{"formula": "Pt", "sg": "#139", "case": "(110) surface plane, 11.9 Å thick film", "xc": "HSE06", "density of states N(E) averaged over approximately E_F ± 0.2 eV [states/eV per atom]": 0.908}
{"formula": "Au2AgIn2Sn", "sg": "#115", "case": "Pd at the Sn position, site fraction 1/4", "xc": "r²SCAN", "density of states N(E) averaged over approximately E_F ± 0.4 eV [states/eV per atom]": 0.360}
{"formula": "Sc8C3N", "sg": "R-3m", "case": "neutral H interstitial, 48-atom cell, from the pure elements", "xc": "WC", "remark": "doubtful: it includes the strain energy of another functional's geometry", "formation energy [eV]": -1.27}
{"formula": "VMnGa", "sg": "#107", "xc": "HSE06", "calculated band gap E_g [eV]": 0.00}
{"formula": "IrIn", "sg": "#12", "xc": "r²SCAN", "cell volume per atom [Å³/atom]": 18.2}
{"formula": "Sr3Mg2As4", "sg": "C2/m", "xc": "PBEsol", "ΔH_f [eV per atom]": -0.98}
{"formula": "GaSI", "sg": "#31", "case": "neutral missing S atom, 36-site supercell, all Δμ = 0 relative to the elemental phases", "xc": "MACE-MPA-0+D3(BJ) (machine-learned potential)", "formation energy [eV]": 2.40}
{"formula": "Ni5Cu3Au", "sg": "#44", "xc": "PBEsol", "density [g cm⁻³]": 10.99, "average distance from each atom to its closest neighbor [Å]": 2.445, "lattice parameter along the a axis [Å]": 3.568, "lattice constant b [Å]": 7.592, "length of lattice vector c [Å]": 7.594, "mean separation ⟨d⟩ between copper and its 12 closest neighbors [Å]": 2.535}
{"formula": "Pd6Ge2S", "sg": "#189", "case": "(10-10) surface plane, 17.9 Å thick film", "xc": "r2SCAN+SOC", "work function [eV]": 4.69}
{"formula": "BaSiF6", "sg": "Fm-3m", "case": "(110) surface, 6.0 Å film", "xc": "r2SCAN-L", "electron affinity χ [eV]": 1.83}
{"formula": "CaAg2Cu9", "sg": "#12", "case": "neutral Ag-on-Cu antisite defect (site 1 of 3), 36-atom supercell", "xc": "r2SCAN+SOC", "density of states N(E) averaged over approximately E_F ± 0.4 eV [states/eV per atom]": 0.313}
{"formula": "Ni3Al", "sg": "Pmmn", "case": "(001) surface, 8.6 Å film", "xc": "HSE06", "density of states N(E) averaged over approximately E_F ± 0.2 eV [states/eV per atom]": 0.430}
{"formula": "LaN2", "sg": "I4/mmm", "case": "C substituting for N, 6.25% C", "xc": "LAK", "density of states N(E) averaged over approximately E_F ± 0.4 eV [states/eV per atom]": 0.547}
{"formula": "HgGeTe", "sg": "P3m1", "xc": "MS-PBEl", "remark": "doubtful: it includes the strain energy of another functional's geometry", "ΔH_f [eV per atom]": -0.02}
{"formula": "CaScAuSe3", "sg": "#11", "case": "K at the Ca position, site fraction 1/4", "xc": "PBEsol", "ΔE_sub [eV]": 2.15}
{"formula": "PbSn2S2Se", "sg": "Cmc21", "case": "(110) surface, 17.0 Å film", "xc": "HISS", "remark": "doubtful: the cells may differ in a second way, such as a distortion that only some of them made, so their differences needn't come from the stated change", "electron affinity χ [eV]": 3.36}
{"formula": "ScInGaN3", "sg": "#9", "case": "neutral missing Sc atom, 36-site supercell, all Δμ = 0 relative to the elemental phases", "xc": "OFR2", "remark": "doubtful: it includes the strain energy of another functional's geometry", "formation energy [eV]": 9.41}
{"formula": "GaBNP", "sg": "C2/m", "case": "sheet, 2 layers", "xc": "r2SCAN+D3(BJ)", "electron affinity χ [eV]": 3.90}
{"formula": "Y3Pd2Zn", "sg": "#164", "case": "neutral missing Y atom (next to 4 Pd and 4 Zn), 36-site supercell, all Δμ = 0 relative to the elemental phases", "xc": "optB88-vdW", "remark": "doubtful: it includes the strain energy of another functional's geometry", "formation energy [eV]": 1.88}
{"formula": "Cr3Ir", "sg": "#223", "case": "Pb at the Ir position, site fraction 1/8", "xc": "TM", "density of states N(E) averaged over approximately E_F ± 0.4 eV [states/eV per atom]": 1.282}
{"formula": "Pt3Cu4", "sg": "R3", "case": "Zn substituting for Pt, 8.33% Zn", "xc": "r²SCAN", "lattice parameter along the a axis [Å]": 7.003, "length of lattice vector c [Å]": 6.533, "doped-site bond distance d_avg, averaged over the 12 nearest neighbours [Å]": 2.643, "relative change in volume per atom [%]": -0.743}
{"formula": "TlNiGaF6", "sg": "P312", "xc": "HSE06", "calculated band gap E_g [eV]": 5.96}
{"formula": "CoPt2O6", "case": "(10-10)-oriented film, thickness ≈ 13 Å, indices referred to the ordered cell, Se substituted for the outermost O", "xc": "BEEF-vdW", "density of states N(E) averaged over approximately E_F ± 0.2 eV [states/eV per atom]": 0.559, "spin polarisation near the Fermi level [%]": -27.50, "largest on-site spin moment [μ_B]": 2.618}
{"formula": "Pb5SSe4", "sg": "#87", "case": "(100) surface plane, 9.6 Å thick film", "xc": "WC", "valence band maximum below the vacuum level [eV]": 4.59}
{"formula": "Fe4Co3Pd", "sg": "#139", "xc": "PBEsol", "remark": "without LO-TO splitting", "maximum zone-center phonon frequency (no LO-TO splitting) [cm^-1]": 297}
{"formula": "Sr2AuBi", "sg": "#225", "case": "(110) surface plane, 11.1 Å thick film", "xc": "HSE12s", "calculated band gap E_g [eV]": 0.49}
{"formula": "CoCuSn4", "sg": "#123", "case": "Ni at the Cu position, site fraction 1/4", "xc": "MS-PBEl", "density of states N(E) averaged over approximately E_F ± 0.4 eV [states/eV per atom]": 0.426}
{"formula": "PdAu2Sn2", "sg": "C2/c", "case": "(001) surface, 9.8 Å film", "xc": "HISS", "calculated band gap E_g [eV]": 0.00}
{"formula": "Cu3SiTe4", "sg": "#121", "case": "neutral missing Si atom, 32-site supercell, all Δμ = 0 relative to the elemental phases", "xc": "PBEsol", "formation energy [eV]": 1.73}
{"formula": "PtAg15", "sg": "P-6m2", "case": "neutral Ag vacancy (site 1 of 5), 32-atom cell, Ag-rich", "xc": "HSE06", "remark": "doubtful: it includes the strain energy of another functional's geometry", "formation energy [eV]": 0.59}
{"formula": "Hf3TiTa4Cr4", "sg": "#10", "xc": "PBEsol", "cell volume per atom [Å³/atom]": 16.2}
{"formula": "CaCo2B2N", "sg": "#139", "case": "(100) surface plane, 5.1 Å thick film", "xc": "r2SCAN+rVV10", "net magnetic moment μ [μ_B/atom]": 0.35}